formula; space group; case; method; CBM depth below vacuum [eV]
Al2PSb; R3m; (11-20) surface, 8.2 Å film; HSEsol; 4.12
Ba4Bi2O; I4mm; (100) surface, 5.2 Å film; PBEsol; 1.65